{"formula": "AlBAs2", "sg": "Cm, #8", "xc": "DFT-PBEsol", "lattice parameter a [angstrom]": 14.65, "unit-cell edge length b [angstrom]": 3.442, "lattice parameter c [angstrom]": 10.73, "mass per unit volume [g/cm^3]": 4.148, "mean NN distance [angstrom]": 2.145, "cell angle beta (conventional cell) [degrees]": 123.6}